Simulation summary

Q: What does r2SCAN+rVV10 give for RbKHg2BiSb [P3m1]?
A: The average volume per atom is 35.6 Å^3/atom.

Task: estimate the DFT-r2SCAN result for MgMnHfSe4 [Imma].
Answer: average volume per atom 24.6 Å^3/atom

Q: What does DFT-r2SCAN give for Hf3Zn4Al2 [C2/m]?
A: The average volume per atom is 16.8 Å^3/atom.

Q: What does DFT-r2SCAN give for Ca6Au3Ge5 [Cm]?
A: The average volume per atom is 23.4 Å^3/atom.

Q: What does DFT-r2SCAN give for Ca5MoN5 [Pbcm]?
A: The average volume per atom is 15.9 Å^3/atom.

Task: estimate the DFT-r2SCAN result for Ca2Ru2Rh3B4 [Fmmm].
Answer: average volume per atom 13.7 Å^3/atom

Q: What does DFT-r2SCAN give for Pt4AuZn [P4/mmm]?
A: The average volume per atom is 15.3 Å^3/atom.

Task: estimate the DFT-r2SCAN result for MoCrRh4 [Amm2].
Answer: average volume per atom 13.9 Å^3/atom

Task: estimate the DFT-r2SCAN result for YSc2SnB [P4/mmm].
Answer: average volume per atom 21.9 Å^3/atom

Task: estimate the DFT-r2SCAN result for Ba3AgAu [Pnma].
Answer: average volume per atom 40.7 Å^3/atom

Task: estimate the r2SCAN+U result for BaPuO2 [R-3m].
Answer: average volume per atom 18.0 Å^3/atom

Task: estimate the DFT-r2SCAN result for VRh4Zn3 [R-3m].
Answer: average volume per atom 13.3 Å^3/atom